Calculated properties

Pb2SnHgTe4 (lead tin mercury telluride) in Imm2 / r²SCAN (remark: doubtful) / mean density of states in a window of roughly ±0.4 eV centred on E_F 0.217 states/eV per atom
HfTi3AlN3 (hafnium titanium aluminum nitride) in P-6m2 / PBEsol / mean density of states in a window of roughly ±0.4 eV centred on E_F 0.284 states/eV per atom
FeCoNi2B4 (iron cobalt nickel boride) in Pmm2, Pmm2 atomic arrangement with 20% mixed pairs / LDA / mean density of states in a window of roughly ±0.4 eV centred on E_F 0.491 states/eV per atom / near-E_F spin polarization -8.28 % / largest atomic spin magnetic moment 1.295 μB
Pd-Ni compound PdNi2 in Immm, AFM, alternating (010) planes / PBE (remark: doubtful) / mean density of states in a window of roughly ±0.4 eV centred on E_F 1.977 states/eV per atom
TiAl2NbCo8 in P3m1 / r²SCAN (remark: doubtful) / mean density of states in a window of roughly ±0.4 eV centred on E_F 0.924 states/eV per atom / near-E_F spin polarization -41.72 % / largest atomic spin magnetic moment 1.646 μB
W3Mo5N8 (tungsten molybdenum nitride) in P-3m1 / r²SCAN (remark: doubtful: the cells may differ in a second way, such as a distortion that only some of them made, so their differences needn't come from the stated change) / mean density of states in a window of roughly ±0.4 eV centred on E_F 0.427 states/eV per atom / relative energy E_rel (reference: Cm ordering) 30.50 meV atom⁻¹
W2HfVS8 (tungsten hafnium vanadium sulfide) in Pmm2 / rSCAN / mean density of states in a window of roughly ±0.4 eV centred on E_F 0.426 states/eV per atom
HfTi2VO8 (hafnium titanium vanadium oxide) in Pmmm, +3.6% shear, axes [010] and [001] / PBE (remark: doubtful) / mean density of states in a window of roughly ±0.4 eV centred on E_F 0.246 states/eV per atom / near-E_F spin polarization 94.61 %
HfV3Si8 (hafnium vanadium silicide) in Amm2, uniaxial strain ε = +0.75% along [001] / PBEsol / mean density of states in a window of roughly ±0.4 eV centred on E_F 0.538 states/eV per atom / strain energy E_s 0.218 meV atom⁻¹ / applied uniaxial stress (σ > 0 for tension) 0.894 GPa
NbTaSeSTe2 in P3m1, at a pressure of 4 GPa / rev-vdW-DF2 / mean density of states in a window of roughly ±0.4 eV centred on E_F 0.795 states/eV per atom
Cu3SSe2 in P4/nmm / r²SCAN / mean density of states in a window of roughly ±0.4 eV centred on E_F 0.733 states/eV per atom
HfW2GeO8 in P4/mmm / PBEsol / mean density of states in a window of roughly ±0.4 eV centred on E_F 0.458 states/eV per atom
Sn2Pt3Se10 in P-3m1 / LDA / mean density of states in a window of roughly ±0.4 eV centred on E_F 0.218 states/eV per atom
Cd3SnTe4 (cadmium tin telluride) in P4/mmm / r²SCAN (remark: doubtful) / mean density of states in a window of roughly ±0.4 eV centred on E_F 0.208 states/eV per atom
Nb2TiWO8 (niobium titanium tungsten oxide) in Cm, uniaxial strain ε = -0.75% along [001] / PBEsol / mean density of states in a window of roughly ±0.4 eV centred on E_F 0.308 states/eV per atom / strain energy E_s 0.758 meV atom⁻¹ / applied uniaxial stress (σ > 0 for tension) -1.839 GPa
Ga4B2N3P3 in P3m1, using the Al4B2N3P3 cell parameters / SCAN / mean density of states in a window of roughly ±0.4 eV centred on E_F 0.144 states/eV per atom
Co3NiSi8 (cobalt nickel silicide) in R-3m, uniaxial strain ε = -2% along [1-100] / LDA / mean density of states in a window of roughly ±0.4 eV centred on E_F 0.257 states/eV per atom / strain energy E_s 3.418 meV atom⁻¹ / applied uniaxial stress (σ > 0 for tension) -4.519 GPa
HfMo2ReS8 in P3m1, on the lattice of TiMo2ReS8 / LDA / mean density of states in a window of roughly ±0.4 eV centred on E_F 0.297 states/eV per atom / near-E_F spin polarization 11.17 % / largest atomic spin magnetic moment 0.387 μB
Pt3SnSSe7 in P3m1, (0001) in-plane biaxial strain of +2.4% / r2SCAN+rVV10 / mean density of states in a window of roughly ±0.4 eV centred on E_F 0.190 states/eV per atom
Mn-Fe-Pt-Pd compound MnFePtPd9 in P3m1, using the MnFePtNi9 cell parameters / PBE / mean density of states in a window of roughly ±0.4 eV centred on E_F 0.908 states/eV per atom / near-E_F spin polarization 0.67 % / largest atomic spin magnetic moment 3.413 μB
NbYSe2Te2 in P-6m2 / PBE+D3(BJ) / mean density of states in a window of roughly ±0.4 eV centred on E_F 0.846 states/eV per atom
Ti2V3MoN6 in P3m1 / vdW-DF-cx / mean density of states in a window of roughly ±0.4 eV centred on E_F 0.666 states/eV per atom
Li6SiWSe8 in P-42m, using the Li6SiWS8 cell parameters / PBE / mean density of states in a window of roughly ±0.4 eV centred on E_F 0.421 states/eV per atom
Pd2Te2SeS in P3m1, P3m1 atomic arrangement with 25% mixed pairs / PBE+D3(BJ) / mean density of states in a window of roughly ±0.4 eV centred on E_F 0.467 states/eV per atom / total energy with respect to the P3m1 configuration with 50% unlike-atom pairs 32.00 meV atom⁻¹